Within HSE, Au2BaSiSe2Te2 [C2] is found to have a ⟨d⟩ from the Au site to its 5 NNs of 2.982 Å.